Calculated properties

With HSE, we obtain for N on O's site with added F near the interface of amorphous SiO2 on amorphous InGaZnO4 (model 2) (3.5 Å into the amorphous InGaZnO4 from interface 1) (remark: one site in one model; a metastable level; the glass itself may hold the carrier; includes a wider rearrangement of the stack; this method missed its lab check) a transition level above valence band of amorphous InGaZnO4 (0/-1) of 2.56 eV.
With HISS, we obtain for oxygen vacancy with incorporated nitrogen near the interface between amorphous Al2O3 and the amorphous InGaZnO4 beneath it (distance from interface 2 into the amorphous Al2O3: 2.0 Å) (remark: one site in one model; its depth differs with its charge; the same calculation in HSE06 missed its lab check) a transition level above valence band of amorphous InGaZnO4 (+3/+2) of 1.02 eV, a transition level above valence band of amorphous InGaZnO4 (+2/+1) of 1.88 eV and a transition level above valence band of amorphous InGaZnO4 (+1/0) of 2.35 eV.